DFT results

Compound, Space group, System, Theory, Result
HfSi53 (hafnium silicide), "F-43m, no. 216", -, HSE06 hybrid DFT, formation energy 0.05 eV/atom
Co-Al compound Co28Al, "I-43m, no. 217", interstitial B atom (B_i), r2SCAN meta-GGA, binding energy of one added B atom -0.26 eV; volume that one added B atom takes up 6.0 Å³; change of the cell's net moment with one B atom added -1.29 μB
Ca23ZnSn4O32 (calcium zinc tin oxide), "Cmmm, no. 65", -, GGA-PBEsol, density 3.89 g/cm³; energy above competing phases 26 meV/atom
TmCuMo2O8, P2/c, -, r2SCAN meta-GGA, formation energy -2.35 eV/atom